First-principles data

At the r2SCAN molecular dynamics level, the recoil ejection of TiH from the surface of pristine TiN(100) after an uptake of 5.6 H atoms nm⁻² (outward normal recoil of the entire TiH group, E = 8.847 eV (4 Ti-N + 1 Ti-H bonds to the substrate, Ti depth 2.19 Å from the topmost atom), 0.71 nm² lateral cell, 0 K, 1 trajectory) shows an outward z-displacement of TiH at time 8.8 fs of 0.510 Å, an outward z-displacement of TiH at time 18.97 fs of 1.05 Å, an outward z-displacement of TiH at time 29.24 fs of 1.52 Å, an outward z-displacement of TiH at time 42.74 fs of 2.04 Å, an outward z-displacement of TiH at time 59.24 fs of 2.53 Å and an outward z-displacement of TiH at time 78.74 fs of 3.01 Å.

According to DD-PBE0 on HSE06 geometries, a Mo interstitial defect in 4H-SiC (4H polytype, charge +3, spin 3/2, about C3v symmetry, nucleus: Si with 4 C at 1.76 to 2.06 Å and 1 Mo at 2.27 Å, 2.27 Å from the atom with the most spin, mean of 3 alike) (remark: the ground state is unsure; the isotropic part lacks core polarization) has a ²⁹Si isotropic hyperfine coupling constant of 11.1 MHz and an anisotropic ²⁹Si hyperfine constant b (A∥ = a + 2b) of 0.74 MHz.

At the ωB97M-V/C-PCM//B3LYP-D4 level, the aqueous oxidation of the Ge-Ge bond of Ge(OGeH3)3-GeH3 (a cluster model of germanium under its native oxide) by H2O2 (stepwise oxidative pathway, 1 M etchant, 3 added explicit waters) (remark: this method missed its lab check; the change with temperature is unreliable; ωB97M-V's barriers for Ge and SiGe are far above those from measured etch rates) shows a decadic logarithm of the Eyring–Polanyi rate per bond in s⁻¹ at 80 °C with etchant at 1 mol dm⁻³ of -6.9.

According to ωB97M-V//ωB97X-D3(BJ), the pre-reaction complex of the gas-phase ligand exchange ScBr3 + SiH(CH3)3 → ScHBr2 + SiBr(CH3)3 (spin multiplicity 1) (remark: not checked against measurements) has a H − H(separated reactants) at 298 K of -75.4 kJ/mol.

At the DFT (r2SCAN) level, an O atom (bonded to 2 In, 1 Ga and 1 Zn; to 2 In and 1 Ga without the defect; 3.45 Å from the defect) at an O vacancy holding two H (charge 0; as two H on metals; the missing O was bonded to 2 In, 1 Ga and 1 Zn; nearest metals Zn at 1.7 Å, Ga at 2.0 Å, In at 2.8 Å, In at 2.8 Å and In at 3.2 Å) in amorphous In-Ga-Zn-O (In:Ga:Zn = 3:2:1) (remark: such values missed their lab check; a learned potential made the glass; includes a lasting rearrangement of the glass) shows a ¹⁷O quadrupole coupling C_Q (eQV_zz/h) of 3.00 MHz and an EFG tensor asymmetry of 0.81.

At the r2SCAN on HSE06 geometries level, substitutional Nb on the Al site in alpha-Al2O3 (charge 0, spin 1, about C3 symmetry, nucleus: Al with 6 O at 1.84 to 2.01 Å, 2.78 Å from the atom with the most spin) (remark: the isotropic part lacks core polarization) shows a ²⁷Al isotropic hyperfine coupling constant of -1.22 MHz and an axial part b of the aluminum-27 hyperfine interaction (A∥ = A_iso + 2b) of 0.58 MHz.

At the DFT (r2SCAN) level, an O atom (bonded to 1 In and 3 Zn; 2.76 Å from the defect) at an O vacancy (charge 0; the missing O was bonded to 1 In and 3 Zn; nearest metals Zn at 1.5 Å, Zn at 1.6 Å, Zn at 1.6 Å, In at 2.4 Å and Zn at 3.6 Å) in amorphous In-Ga-Zn oxide (In:Ga:Zn = 1:1:4) (remark: not checked against measurements; a learned potential made the glass; with the core hole its sign may differ) shows an O 1s binding energy shift in the initial-state approximation, relative to the O mean in the pristine film of -0.13 eV and an initial-state ΔBE(O 1s) vs. the same atom without the defect of 0.15 eV.

According to transition-state theory on PBE0-D3(BJ), the gas-phase reaction AlMeCl2 + NH3 → AlCl2(NH2) + CH4 (remark: not checked against measurements; the barrier from the reactants' complex may be much higher) has a decadic logarithm of the rate per molecule (s⁻¹) at T = 200 °C with 100 Pa of the co-reactant of 1.4, a decadic logarithm of the rate per molecule (s⁻¹) at T = 300 °C with 100 Pa of the co-reactant of 1.5 and a decadic logarithm of the rate per molecule (s⁻¹) at T = 400 °C with 100 Pa of the co-reactant of 1.6.

According to rev-vdW-DF2, *CF3C(O)O → *CF2C(O)O + *F on Ir(111) predosed with oxygen to 5.8 atoms nm⁻² (supercell area of 1.03 nm²) has a dTS(C-F), breaking bond of 2.06 Å, a transition-state imaginary-mode wavenumber with immobile slab atoms, sign dropped of 271 1/cm, a net Bader charge of the adsorbate at the transition state of -0.78 e and a ZPE correction to Ea,fwd of -0.09 eV.

According to rev-vdW-DF2, the band of the bend of OH bonded to two Zr (the 3rd highest in wavenumber of 4 such; one mode per cell) at the reacting site after the step O-H* + HfCl4 → O-HfCl3* + HCl on hydroxylated (001) surface of monoclinic ZrO2 with 7.5 bridging OH groups per nm² (1.1 nm² surface cell) (remark: such values missed their lab check in r2SCAN+rVV10; the product may have lower forms) has a harmonic normal-mode frequency of 683 1/cm.

According to HSE06 on r2SCAN+rVV10 geometries, In-substituted Pbca ZrO2 (antipolar orthorhombic), In/(all cations) = 6.25%, compensating O vacancy site fraction = 1.56% (epitaxially strained to the (111) plane of the polar phase at 0% biaxial strain, in its own lowest-energy orientation, single Zr30In2O63 SQS) (remark: not checked against measurements) has a total energy relative to the ferroelectric orthorhombic (Pca2_1) film of -4.3 meV per formula unit.

According to PBEsol on HSE06 geometries, F on O's site next to a vacancy of Mg in MgO (space group Fm-3m) (charge +2, spin 3/2, about C2v symmetry, nucleus: F with 5 Mg at 2.09 to 2.18 Å, part of the defect, 3.05 Å from the atom with the most spin) (remark: HSE06, which gave the structure, may spread the hole too far) has a ∫(ρ↑ − ρ↓) dV over the atom's Voronoi cell of 0.000 electrons.

According to LAK on r2SCAN geometries, an O atom (bonded to 2 In and 1 Ga; 3.41 Å from the defect) at an O vacancy with one H 4.0 Å away (charge -1; as H on metal; the missing O was bonded to 1 In, 1 Ga and 1 Zn; the metals nearest to the vacant site are Ga at 1.4 Å, In at 1.7 Å, Zn at 2.2 Å, Zn at 3.3 Å and In at 3.5 Å) in InGaZnO4 with an amorphous structure (remark: such values missed their lab check; a learned potential made the glass; metals trap two of the electrons, and in HSE06 such forms are almost never as stable as charge +1) has a ¹⁷O quadrupole coupling C_Q (eQV_zz/h) of 3.57 MHz.

At the DD-RSH-CAM level, substitutional W on the Sb site in stibnite Sb2S3 (space group Pnma) (Wyckoff position 4c, coordinated by 5 S at an average distance of 2.70 Å) shows a d_min(W–S), q = 0 of 2.42 Å, an off-center distance of the W dopant, charge state 0 of 0.27 Å, a d_min(W–S), q = -2 of 2.43 Å and an off-center distance of the W dopant, charge state -2 of 0.28 Å.

At the rev-vdW-DF2 level, CH3N* → CH2N* + H* on Al/Cu-terminated η2-CuAl(001) (axes b < c < a) (remark: not checked against measurements) shows a surface reaction energy ΔE, each adsorbate in its own cell of 0.23 eV.

According to BEEF-vdW on rev-vdW-DF2 geometries, an ordered monolayer of the thiol C18H38S (R-SH → RS* + ½ H2, R = octadecyl) on unmodified rhenium (0001) (remark: not checked against measurements; a small difference, which magnifies errors) has a differential reaction energy per molecule from 3.81 to 4.36 molecules/nm² (negative = favorable) of -1.7 eV and a differential reaction energy per molecule from 4.36 to 5.08 molecules/nm² (negative = favorable) of -1.0 eV.